crystal, space group, case, functional, result
SnAg2K2Se4, P2/c, -, r2SCAN+rVV10, shear modulus 11 GPa; Young's modulus 30 GPa
AlNb3C2, P6_3/mmc, "plane: (0 0 1), along: 1 0 0", PBEsol, ideal shear strength 13.98 GPa; shear strain at the peak stress 12 %
InScO3, R-3, -, r2SCAN, net magnetic moment 0.00 μB/atom
Zr4HfC4, I4/m, (310) slab, r2SCAN, work function 3.39 eV
Ge3Te4, R-3m, -, r2SCAN+D4, volume 27.4 Å³/atom
Mn3Pt, P63/mmc, -, r2SCAN, net magnetic moment 0.92 μB/atom
Pd7Co, I4/mmm, -, r2SCAN, volume 14.6 Å³/atom
Ni4GeB, C2/c, -, r2SCAN, density 8.56 g/cm³; energy above competing phases 45 meV/atom; cohesive energy 5.00 eV/atom; states at Fermi level 0.53 per eV per atom